Calculated properties

* H adatom on Ir(111) precovered with 5.8 CH3C per nm², supercell area of 1.03 nm²: r²SCAN+rVV10//rev-vdW-DF2 (remark: the same calculation in rev-vdW-DF2 missed its lab check on clean surfaces) formation energy (against H2(g)) -0.56 eV, change in adsorption energy from the clean surface (positive if weaker) 0.06 eV
* RuF(ads) on RuAl(100) with Al termination: RPBE//rev-vdW-DF2 (remark: the same calculation in rev-vdW-DF2 missed its lab check; some starts fell apart, so it may be short-lived) formation energy (against Ru(s), HF(g) and H2(g)) -0.04 eV
* SiCH3 on Si-terminated RhSi(011) (MnP prototype, axes b < a < c): r²SCAN+rVV10//rev-vdW-DF2 (remark: the same calculation in rev-vdW-DF2 missed its lab check) formation energy (against CH4(g), SiH4(g) and H2(g)) -0.51 eV
* Al(CH3CH(CH2)CH3)Cp adsorbed on Al/Rh-terminated RhAl(110): RPBE//rev-vdW-DF2 (remark: the same calculation in rev-vdW-DF2 missed its lab check) formation energy (against Al(s), CH4(g) and H2(g)) 8.72 eV
* O_i in a-In-Ga-Zn-O (In:Ga:Zn = 2:1:1), at a site where it rests at charge 0 as a peroxide ion, with O bonded to Zn at 2.06 Å, In at 2.18 Å, In at 2.40 Å, and O bonded to In at 2.16 Å, In at 2.19 Å, Zn at 2.28 Å, Fermi level at the conduction band minimum, against ½O2: HSE06 (relaxed in HSE06) (remark: a learned potential made the glass; not checked against measurements, and a related check on crystals missed; one site in one model) formation energy (charge 0) 0.99 eV, formation energy (charge -1) 0.46 eV, formation energy (charge -2) -0.67 eV
* nitrogen-on-oxygen substitutional defect in InGaZnO4 (amorphous), Fermi level at the conduction band edge, reference states ½N2 and ½O2, oxygen site with original nearest neighbors Ga (1.83 Å) and Zn (1.93, 1.96 Å): HSE06 hybrid DFT (remark: a learned potential made the glass; not checked against measurements, and a related check on crystals missed; one site in one model) formation energy (charge -1) 3.69 eV
* CH3N(CH2)CH2 on Cu(111): rev-vdW-DF2 (remark: this method missed its lab check) formation energy (against CH4(g), NH3(g) and H2(g)) 3.52 eV
* Ta(HN(CH3)2)(N(CH3)2)N adsorbed on N-terminated ε-TaN(10-11): RPBE//rev-vdW-DF2 (remark: the same calculation in rev-vdW-DF2 missed its lab check) formation energy (against Ta(s), CH4(g), NH3(g) and H2(g)) 2.35 eV
* Ti(N(CH3)2)2(NH3) adsorbed on N/Ti-terminated TiN(100): r²SCAN+rVV10//rev-vdW-DF2 (remark: the same calculation in rev-vdW-DF2 missed its lab check) formation energy (against Ti(s), CH4(g), NH3(g) and H2(g)) 0.95 eV
* SiClI adsorbed on Ru/Si-terminated CsCl-type RuSi(110): optB88-vdW//rev-vdW-DF2 (remark: the same calculation in rev-vdW-DF2 missed its lab check) formation energy (against HCl(g), SiH4(g), HI(g) and H2(g)) -2.74 eV
* NH2* on PhEt-covered Mo(110) (1.1 PhEt nm⁻²), 1.75 nm² cell, PhEt: ethylbenzene: optB88-vdW//rev-vdW-DF2 (remark: the same calculation in rev-vdW-DF2 missed its lab check on clean surfaces) formation energy (against NH3(g) and H2(g)) -1.20 eV
* CC(O)CC(CF3)O on the Al-terminated (001) surface of θ-phase CuAl2: optB88-vdW//rev-vdW-DF2 (remark: the same calculation in rev-vdW-DF2 missed its lab check; the surface itself rearranges) formation energy (against CH4(g), H2O(g), HF(g) and H2(g)) 6.80 eV
* SiH2I adsorbed on Si-terminated NiSi2(111): optB88-vdW//rev-vdW-DF2 (remark: the same calculation in rev-vdW-DF2 missed its lab check) formation energy (against SiH4(g), HI(g) and H2(g)) -1.63 eV
* fluorine interstitial defect in a-Ga-Zn-O, Ga/Zn = 5/1, fluoride site in the -1 state, F bound to 2 Ga (1.95, 2.09 Å), EF at the CB edge, ref. ½F2: HSE06 (relaxed in HSE06) (remark: a learned potential made the glass; not checked against measurements; one site in one model) formation energy (charge -1) -3.39 eV
* amorphous indium gallium oxide (1:2 In:Ga) with one O replaced by N, in place of an O atom that was bonded to Ga at 1.94 and 1.97 Å and In at 2.19 Å, Fermi level at the bottom of the conduction band, with 1/2 N2 and 1/2 O2 as references: r2SCAN meta-GGA (remark: a learned potential made the glass; not checked against measurements, and a related check on crystals missed; one site in one model) formation energy (charge +1) 5.77 eV, formation energy (charge -1) 4.19 eV
* Co(PF2)(PF3)2 adsorbate on the Al/Co-terminated CoAl(110) facet: rev-vdW-DF2 (remark: this method missed its lab check; the program warned about an electronic state) formation energy (against Co(s), HF(g), PH3(g) and H2(g)) -7.54 eV